At the r2SCAN+U level, Al1 Ir1 Mn1 O6 (P-31c, No. 163) shows a ρλ along the worst axis of 52.6 ×10⁻¹⁶ Ω m² and a current spin polarization of 100 %. According to HSE, Co3 Fe1 N4 (I-42m, No. 121) has a calculated bandgap E_g for a single spin orientation of 0.79 eV. At the r²SCAN level, Cu1 Mg3 Y4 (P4/mmm, No. 123) shows a copper electric field gradient (V_zz) of -0.81 ×10²¹ V/m², an EFG asymmetry parameter η at the Cu site of 0.00, a magnitude of e²qQ/h at the Cu site of 4.32 MHz and a highest zero-field quadrupole resonance frequency of the Cu nuclei of 2.16 MHz. According to r²SCAN, Cl1 K3 O4 (Immm, No. 71) has a CBM effective mass of 9.70 mₑ. According to r2SCAN+rVV10, RbNaHg2I6 (R3) has an E_hull of 58 meV/atom, a cohesion energy of 2.00 eV atom⁻¹, a density ρ of 4.93 g/cm³ and a SOC-corrected formation energy of -0.781 eV atom⁻¹. According to r²SCAN, Cu5 Ge1 Ni6 (Immm, No. 71) has a perceptual lightness L* of 82, a CIE a* of 0.00, a yellowness (b*) of 6 and a metric chroma C*_ab of 6. At the r²SCAN level, Ca1 Pd4 Sc2 Zn1 (R-3m, No. 166) shows a mean Bader charge on calcium atoms of 1.33 e, a mean Bader charge on scandium atoms of 1.60 e, a mean Bader charge on palladium atoms of -1.19 e and a mean Bader charge on zinc atoms of 0.24 e. At the r2SCAN+rVV10 level, RbHgZnCl5 (C2/c) shows an average QTAIM atomic volume of Rb of 27.4 Å3, an average QTAIM atomic volume of Hg of 20.5 Å3, an average QTAIM atomic volume of Zn of 12.6 Å3 and an average QTAIM atomic volume of Cl of 32.0 Å3. At the r²SCAN level, Ca1 Ge1 Se2 (P4/mmm, No. 123) shows a hydrostatic pressure coefficient of the energy gap of -44.2 meV/GPa, a calculated ∂E_g/∂(ln V) of 2.51 eV, a calculated direct band gap deformation potential ∂E_g,dir/∂ln V of 2.51 eV and an incompressibility K of 56.9 GPa. According to r2SCAN + spin-orbit coupling, Cs(NH3)NH2 (Pnma) has a valence-band spin splitting Δ_v of 0.00 meV, a k-linear spin-splitting coefficient of the valence band of 0.00 eV Å, a conduction band spin-splitting energy of 0.00 meV and a k-linear conduction-band spin-splitting coefficient of 0.00 eV Å. At the r²SCAN level, As2 Ir1 La1 Ni1 (P4/nmm, No. 129) shows a G of 75.1 GPa, a Young's modulus (Y) of 192 GPa, a Poisson ratio of 0.28, a density ρ of 10.2 g/cm³, an incompressibility K of 145 GPa and a universal anisotropic index of 0.19. According to r²SCAN, Al3 Cu1 Ni1 Rh1 Zr3 (P-6, No. 174) has an elastic constant C11 of 233 GPa, an elastic constant C12 of 75.8 GPa, an elastic constant C13 of 126 GPa, an elastic constant C33 of 184 GPa and an elastic constant C44 of 99.1 GPa. At the r²SCAN level, Ca2 O6 Tc1 Y1 (P2_1/c, No. 14) shows a hole eff. mass (b direction) of 2.9 mₑ, a m_h at 9° to [100] of 4.5 mₑ and a hole eff. mass (9° from ab-plane normal) of 7.0 mₑ. According to HSE, Ni(NO3)3 (Ima2) has a calculated bandgap energy of 0.00 eV. At the r2SCAN + spin-orbit coupling level, As1 Na1 Sr1 (P-62m, No. 189) shows a valence-band spin splitting Δ_v of 0.00 meV and a conduction band spin-splitting energy of 0.00 meV. At the r²SCAN level, YFe2Ni (R-3m) shows a V/N of 15.4 Å³ per atom.